## wurtzite GaN (P63mc), As on N's site next to a vacancy of N, charge +3, atom: N with 4 Ga at 1.88 to 2.05 Å, 3.2 Å from the defect
HSE06 ΔSCF on r²SCAN geometries results
remark: such values missed their lab check
N 1s core-level shift (CLS) referenced to the ideal bulk crystal: 1.39 eV

## clean TiN(100) surface, N atom (bonded to 3 C, and to Ti of the surface) of intact adsorbed NMe3, areal coverage of 0.86 per square nanometer
RPBE ΔSCF on r²SCAN+rVV10 geometries results
remark: not checked against measurements; the hole is probably overscreened in this small cell
core-level N 1s binding-energy shift (relative to N bonded to 3 C in gaseous NMe3, after adding the adsorbate-free surface's work function): -0.75 eV

## OH-terminated α-cristobalite SiO2(101) bearing 4.9 single Si–OH groups per square nanometer, N atom (in C12H29HfN3; bonded to 2 C and Hf; N-C 1.46 Å, N-Hf 2.02 Å; one of 2 alike) of the adsorbed product of the step O-Hf(NEt2)3* + H → O-Hf(NEt2)2(NEtCHMe)* + H2 (earlier: Hf(NEt2)4 binds at O-H and loses NEt2 as HNEt2), areal coverage of 0.61 per square nanometer
HSE06 ΔSCF on r²SCAN+rVV10 geometries results
remark: not checked against measurements; the product may have lower forms
core-level N 1s binding-energy shift (relative to N bonded to 2 C and Hf in gaseous Hf(NEt2)4): 0.17 eV

## NiSi(010) (clean surface, Pnma indexing, b = shortest axis), N atom (bonded to 2 C and Si; one of 2 alike) of intact adsorbed SiH(NMe2)3, areal coverage of 0.89 per square nanometer
RPBE ΔSCF on r²SCAN+rVV10 geometries results
remark: not checked against measurements; the thin slab distorts; the surface is metastable, as it has a lower form; at best metastable, as a reacted form is lower; the hole is probably overscreened in this small cell
shift in nitrogen 1s binding energy from that of nitrogen bonded to 2 C and Si in tris(dimethylamino)silane vapour, on adding the work function of the surface without the adsorbate: -0.32 eV

## hydroxylated m-HfO2(-111) slab with 2.3 singly coordinated and 2.3 bridge-bonded OH groups per nm² of surface, N atom (bonded to 2 H and N, and to Hf of the surface; donating an H bond to O) of intact adsorbed N2H4, areal coverage of 0.76 per square nanometer
PBEsol ΔSCF on r²SCAN+rVV10 geometries results
remark: not checked against measurements
chemical shift ΔEb of the nitrogen 1s binding energy relative to nitrogen bonded to 2 hydrogen atoms and to nitrogen in N2H4 vapour: -0.40 eV

## adsorbate-free Cu(100), N atom (bonded to 2 C, and to Cu of the surface) of intact adsorbed pyridine, areal coverage of 0.99 per square nanometer
RPBE ΔSCF on r²SCAN+rVV10 geometries results
remark: not checked against measurements
core-level N 1s binding-energy shift (relative to N bonded to 2 C in gaseous pyridine, after adding the adsorbate-free surface's work function): -2.10 eV

## clean rutile TiO2(110), N atom (in C6H18HfN3; bonded to 2 C and Hf; N-C 1.45 Å, N-Hf 2.04 Å) of the adsorbed product of the step Hf(NMe2)4 → Hf(NMe2)3* + NMe2*, areal coverage of 0.87 per square nanometer
HSE06 ΔSCF on r²SCAN+rVV10 geometries results
remark: not checked against measurements; the product may have lower forms
ΔEB(N 1s) vs. N bonded to 2 C and 1 Hf in Hf(NMe2)4(g): 0.42 eV

## adsorbate-free W(110), N atom (bonded to H, N and C, and to W of the surface) of intact adsorbed 1,2,4-triazole, areal coverage of 0.88 per square nanometer
PBEsol ΔSCF on r²SCAN+rVV10 geometries results
remark: not checked against measurements
core-level N 1s binding-energy shift (relative to N bonded to H, C and N in gaseous triazole, after adding the adsorbate-free surface's work function): -2.13 eV

## beta-Si3N4 (No. 176), complex of substitutional germanium on the silicon site and interstitial hydrogen, charge -1, atom: N with 1 H at 1.01 Å and 2 Si at 1.69 Å, 1.0 Å from the defect
PBEsol ΔSCF on r²SCAN geometries results
remark: such values missed their lab check
nitrogen 1s core-electron binding energy minus its value at the same site in the defect-free lattice: -0.67 eV
N 1s core-level binding energy shift relative to the average over N sites in the perfect crystal: -0.96 eV

## wurtzite AlN (P63mc), Si on Al's site next to a vacancy of Al, charge -2, atom: N with 1 Si at 1.68 Å and 2 Al at 1.83 to 1.84 Å, 1.7 Å from the defect
PBEsol ΔSCF on r²SCAN geometries results
remark: such values missed their lab check
N 1s core-level shift (CLS) referenced to the ideal bulk crystal: -1.54 eV

## 4H-SiC, complex of substitutional nitrogen on the carbon site and substitutional phosphorus on the carbon site, 4H polytype, charge 0, on the C site with 4 Si at 1.89 Å and the C site with 4 Si at 1.88 to 1.90 Å, atom: N with 4 Si at 1.82 to 1.97 Å, part of the defect
PBEsol ΔSCF on r²SCAN geometries results
remark: such values missed their lab check
N 1s BE shift referenced to the nitrogen-on-carbon defect with charge +1: -1.25 eV

## bare, unpassivated amorphous InGaZnO4, N atom (bonded to 2 C and Zr, and to Ga of the surface) of intact adsorbed Zr(NMe2)4, areal coverage of 0.86 per square nanometer
HSE06 ΔSCF on r²SCAN+rVV10 geometries results
remark: not checked against measurements; one small patch, and a learned potential made the glass; partly dissociated, with a bond stretched by over 18%
ΔBE(N 1s) relative to N bound to 2 C and Zr in Zr(NMe2)4(g): 1.25 eV

## slab of Al0.25Ga0.75N with Si3N4-covered polar faces, N atom (bonded to 2 Si at 1.72 Å and 1 Ga at 1.89 Å; 4.9 Å from the defect's centre; 1.1 Å into the amorphous Si3N4 from the interface at the metal face (0001) of Al0.25Ga0.75N) at interstitial H (charge -1; 4.9 Å into the amorphous Si3N4 from the interface at the metal face (0001) of Al0.25Ga0.75N) in a stack
PBEsol ΔSCF on HSE06 geometries results
remark: atoms' shifts narrowly missed their lab check; one small model of the interface; includes this model's interface dipole
N 1s XPS chemical shift relative to the average binding energy inside defect-free Al0.25Ga0.75N: -0.77 eV
N 1s initial-state shift with respect to the average binding energy in the interior of the Al0.25Ga0.75N without the defect: -1.25 eV
final-state shift ΔE_fin(N 1s) relative to the defect-free Al0.25Ga0.75N interior mean: 0.48 eV

## bare (100)-oriented silicon surface with asymmetric dimers in a primitive (2×2) pattern, N atom (bonded to 2 C and Ti; one of 2 alike) of intact adsorbed Ti(NMe2)4, areal coverage of 0.85 per square nanometer
HSE06 ΔSCF on r²SCAN+rVV10 geometries results
remark: not checked against measurements; partly dissociated, with a bond stretched by over 18%
N 1s CLS vs. N bonded to 2 C and Ti in gaseous tetrakis(dimethylamido)titanium(IV): 0.26 eV

## O-precovered Ru(0001) (0.25 ML, hcp sites, 2×2), N atom (bonded to 2 C and Zr, and to Ru of the surface; one of 2 alike) of intact adsorbed Zr(NMe2)4, areal coverage of 0.99 per square nanometer
RPBE ΔSCF on r²SCAN+rVV10 geometries results
remark: not checked against measurements
N 1s core-level shift with respect to N bound to 2 C and Zr in gaseous TDMAZ after adding the adsorbate-free surface's work function: -0.18 eV

## α-Al2O3 (R-3c), N on O's site next to a vacancy of O, charge +1, atom: N with 4 Al at 1.84 to 1.93 Å, part of the defect
HSE06 ΔSCF on r²SCAN geometries results
remark: such values missed their lab check
N 1s BE shift referenced to the nitrogen-on-oxygen defect with charge -1: 1.54 eV